tetragonal lead titanate (space group P4mm), Ni substituting for Ti by r2SCAN => number of unpaired spins in charge state +1 1, number of unpaired spins in charge state -2 2, m_loc(Ni), q = +1, PAW-sphere projection 0.87 μB, m_loc(Ni), q = -2, PAW-sphere projection 1.64 μB
rhombohedral BaTiO3 (space group R3m), N on O's site by r2SCAN (remark: the spin is unsure) => number of unpaired spins in charge state +5 0.0, number of unpaired spins in charge state +4 1, number of unpaired spins in charge state +3 0.0, number of unpaired spins in charge state +1 2, number of unpaired spins in charge state 0 1, number of unpaired spins in charge state -1 0.0
cubic calcium fluoride (space group Fm-3m), Br substituting for F by r2SCAN => number of unpaired spins in charge state +2 0.0, number of unpaired spins in charge state +1 1, number of unpaired spins in charge state 0 0.0, number of unpaired spins in charge state -1 1, m_loc(Br), q = +1, PAW-sphere projection 0.50 μB, m_loc(Br), q = -1, PAW-sphere projection 0.00 μB
ordered Hf0.5Zr0.5O2 (space group P21), K interstitial, an ordered alloy by r2SCAN (remark: a lower state may be missing) => number of unpaired spins in charge state +1 0.0, number of unpaired spins in charge state 0 1
rhombohedral antimony telluride (space group R-3m), Nb substituting for Sb by r2SCAN+rVV10 (remark: the spin is unsure) => number of unpaired spins in charge state +2 0.0, number of unpaired spins in charge state +1 1, number of unpaired spins in charge state 0 2, m_loc(Nb), q = +1, PAW-sphere projection 0.93 μB, m_loc(Nb), q = 0, PAW-sphere projection 1.40 μB
tetragonal ordered In0.5Al0.5P (space group P-4m2), Zn interstitial by r2SCAN (remark: a lower state may be missing; the spin is unsure) => number of unpaired spins in charge state +2 0.0, number of unpaired spins in charge state +1 1, number of unpaired spins in charge state 0 0.0, m_loc(Zn), q = +1, PAW-sphere projection 0.15 μB
monoclinic arsenic triselenide, Sc substituting for As, on the 4e site with 3 Se neighbours at a mean 2.42 Å by r2SCAN+rVV10 => number of unpaired spins in charge state +2 0.0, number of unpaired spins in charge state 0 0.0, number of unpaired spins in charge state -1 1, m_loc(Sc), q = -1, PAW-sphere projection 0.03 μB
LiNbO3-type lithium tantalate, Au interstitial by r2SCAN (remark: the spin is unsure; a lower state may be missing) => number of unpaired spins in charge state 0 1
GaAl7N8 (space group Cm), C on Al's site, an ordered alloy, on the 4b site with 4 N neighbours at a mean 1.89 Å by r2SCAN => number of unpaired spins in charge state -2 1, number of unpaired spins in charge state -3 0.0
CuAu-ordered GaAlAs2 (space group P-4m2), interstitial Co, an ordered alloy by r2SCAN (remark: a lower state may be missing) => number of unpaired spins in charge state +1 2, number of unpaired spins in charge state 0 1, number of unpaired spins in charge state -1 0.0, m_loc(Co), q = +1, PAW-sphere projection 1.81 μB, m_loc(Co), q = 0, PAW-sphere projection 1.21 μB
rhombohedral lanthanum aluminate (space group R-3c), Ce substituting for Al by r2SCAN => number of unpaired spins in charge state +1 0.0, number of unpaired spins in charge state 0 1, m_loc(Ce), q = 0, PAW-sphere projection 0.84 μB
cubic ordered Mg0.75Cd0.25Te (space group P-43m), Cr interstitial, an ordered alloy by r2SCAN+rVV10 (remark: a lower state may be missing) => number of unpaired spins in charge state +2 4, number of unpaired spins in charge state +1 5, number of unpaired spins in charge state 0 4, m_loc(Cr), q = +2, PAW-sphere projection 3.43 μB, m_loc(Cr), q = +1, PAW-sphere projection 3.77 μB, m_loc(Cr), q = 0, PAW-sphere projection 3.62 μB